LAK on r²SCAN geometries gives an In atom (bonded to 5 O at 2.07 to 2.35 Å) in underdense amorphous InGaZnO4 of density 5.24 g/cm³ (defect-free, quenched sample 3) (remark: such values missed their lab check, which had only other elements; a learned potential made the glass) a C_Q (e²qQ/h) of ¹¹⁵In of -212 MHz.